Simulation summary

Within PET-OMat-S (machine-learned potential), hexagonal Pt5Ca [P6/mmm] (+2% (11-20) biaxial strain, out-of-plane dimension fixed) is found to have a strain energy of 17.28 meV/atom and a mean in-plane normal stress in the tension-positive convention of 7.104 GPa. Within MACE-MPA-0 (machine-learned potential), monoclinic Cr2Nb3N5 [C2/m] (+3.6% (100) biaxial strain, out-of-plane dimension fixed) is found to have a strain energy of 29.53 meV/atom and a mean in-plane normal stress in the tension-positive convention of 12.04 GPa. Within PET-OMat-S (machine-learned potential), a two-dimensional crystal of HfS2 (+2% uniaxial strain along the shortest lattice vector, other dimensions fixed) is found to have a strain energy of 3.581 meV/atom and a 2D uniaxial stress σ (positive in tension) of 1.453 N/m. rhombohedral GaIn4P3As2 [R3m] (+2.4% (0001) biaxial strain, out-of-plane dimension fixed) was studied in GFN1-xTB (tight binding), where its strain energy equals 12.31 meV/atom and its mean in-plane normal stress in the tension-positive convention equals 2.991 GPa. Ge2Sn3SiN8 [Pm] (+1.5% biaxial strain in the (100) plane, other dimensions held) was studied in r²SCAN, where its strain energy equals 6.935 meV/atom and its mean in-plane normal stress in the tension-positive convention equals 5.510 GPa. Within SevenNet-0 (machine-learned potential), trigonal Al3P2As [P3m1] (under biaxial strain of +2.4% in the (0001) plane) is found to have a strain energy of 12.04 meV/atom and a mean in-plane normal stress in the tension-positive convention of 3.669 GPa. Within GFN1-xTB (tight binding), trigonal Bi2Pb2Se5 [P-3m1] (under biaxial strain of +2% in the (0001) plane) is found to have a strain energy of 5.155 meV/atom and a mean in-plane normal stress in the tension-positive convention of 1.541 GPa. Within PET-OMat-S+D3(BJ) (machine-learned potential), rhombohedral LaKO2 [R-3m] (+3.6% (10-10) biaxial strain, out-of-plane dimension fixed) is found to have a strain energy of 21.44 meV/atom and a mean in-plane normal stress in the tension-positive convention of 4.791 GPa. La3Sc2N5 [C2/m] (+1% biaxial strain in the (001) plane) was studied in GGA-PBEsol, where its strain energy equals 2.556 meV/atom and its mean in-plane normal stress in the tension-positive convention equals 2.764 GPa. beta-SiC (under biaxial strain of +1% in the (001) plane) was studied in SCAN, where its strain energy equals 3.044 meV/atom and its mean in-plane normal stress in the tension-positive convention equals 4.458 GPa. Within HSE06+D3(BJ)-ATM, HgZn3S3Te [Cm] (-0.75% uniaxial strain along [001]) (remark: doubtful: it includes the strain energy of another functional's geometry) is found to have a strain energy of -0.174 meV/atom. Within PET-OMat-S (machine-learned potential), rhombohedral ordered Sn1.5Ge1.5N4 [R3] (under biaxial strain of -0.8% in the (0001) plane) is found to have a strain energy of 1.266 meV/atom and a mean in-plane normal stress in the tension-positive convention of -1.878 GPa.